Computed values

compound; space group; method; result
ordered Ba₁.₅Ca₀.₅Pb; Ibam, No. 72; r²SCAN; heat of formation -0.7 eV/atom
CaMnO₁₂P₄; C2/c, No. 15; HSE; computed direct band gap 6.02 eV
GaPt₅Ti₆; C2/m, No. 12; r²SCAN; "shear modulus G 82.4 GPa; Young's modulus (Y) 216 GPa; Poisson's ratio σ 0.31; D_calc 12 g/cc; bulk modulus under hydrostatic loading 191 GPa; universal anisotropy factor A_U 0.84"
Ga₃Pa₃RhRu₂; P6̄2m, No. 189; r²SCAN; mean atomic volume 19 Å3/atom
AsHfSbZr; P6̄m2, No. 187; r²SCAN; bulk modulus K 117 GPa
Ni4PdPt4; I4/mmm; r²SCAN; "magnetization 0.52 T; Fermi-level spin polarization -76 %"
SbSe₄Ti; C2/m, No. 12; r²SCAN+rVV10; "absorption cross section per unit volume of a small sphere in water from 400 to 700 nm 11 μm²/μm³; absorption cross section per unit volume of a small sphere in water from 700 to 1350 nm 6.1 μm²/μm³"
NNb₃O₇Sr; Cm, No. 8; r²SCAN; electron band mass 2.00 m₀